DFT results

the cubic GaAs(110) surface (d$_{slab}$ = 22.0 Å) was studied in DFT-LDA, where its CBM depth below vacuum equals 4.43 eV. In experiments on the (110) surface of GaAs (F-43m), the electron affinity is 4.07 eV (single crystal, (110) face, photoelectric threshold minus gap). A Ca$_{Ba}$ center in RuCuBaAs$_{2}$ [I-4m2] (1/5 substitution) was studied in GGA-PBE, where its energy of substitution equals 0.59 eV. Within GGA-PBE, the Cu$_{2}$Co(110) surface [Fm-3m] (d$_{slab}$ = 7.8 Å) is found to have a specific surface energy of 1.07 J/m². A Sb$_{P}$ center in ordered GaAs$_{0.75}$P$_{0.25}$ [P-43m] (1/4 substitution) was studied in GGA-PBE (remark: doubtful: it includes the strain energy of another functional's geometry), where its energy of substitution equals 0.57 eV. Within GGA-PBEsol, a neutral V$_{O}$ center (site 2 of 3) in Ta$_{2}$O$_{5}$ [Cmmm] (periodic cell with 28 atoms) (remark: doubtful: the moment doesn't fit the electron count, so bands are partly filled on this k-mesh) is found to have a total spin moment per cell of 1.189 Bohr magnetons and a largest local magnetic moment (spin contribution) of 0.257 Bohr magnetons. An In$_{Ti}$ center in a sheet of TiS$_{2}$ (1/12 substitution) was studied in DFT-LDA, where its cell parameter a equals 3.342 Å, its thickness between the outermost atoms equals 2.963 Å, its average of the 6 shortest interatomic distances from the doping site equals 2.567 Å and its areal strain based on area per atom equals 1.597 %. Within PBE+D3(BJ), NbTa$_{2}$Se$_{2}$Te$_{4}$ [Cm] is found to have an electronic density of states near the Fermi level (within about 0.4 eV) of 0.375 states/eV per atom. the PdPtGeSi(010) surface [P2$_{1}$/m] (d$_{slab}$ = 5.4 Å) was studied in GGA-PBE, where its electronic density of states near the Fermi level (within about 0.2 eV) equals 0.466 states/eV per atom. NiCo2Si6 [Immm] was studied in GGA-PBEsol, where its cell parameter a equals 3.775 Å, its length of lattice vector b equals 5.340 Å, its c-axis length equals 11.31 Å, its mass per unit volume equals 5.024 g cm⁻³, its average nearest-neighbor distance equals 2.303 Å and its average bond length from Co to its 8 closest atoms equals 2.303 Å. wurtzite MgSe was studied in revTPSS (remark: doubtful: it includes the strain energy of another functional's geometry), where its heat of formation equals -1.32 eV per atom. When MgSe (phase not stated) is measured, the formation enthalpy is -65.2 kcal/mol (298 K). the GeSc$_{2}$Se$_{2}$Te$_{2}$(010) surface [Imm2] (d$_{slab}$ = 8.7 Å) was studied in PW91, where its CBM depth below vacuum equals 4.22 eV. A sheet of Sr2CuO2I2 was studied in r²SCAN, where its WF equals 6.23 eV.